Simulation summary

At the r²SCAN level, CoScB4 (Pbam) shows a C11 of 541 GPa, a C12 of 132 GPa, a C13 of 86.7 GPa, a C22 of 537 GPa, a C23 of 97.1 GPa and a C33 of 428 GPa.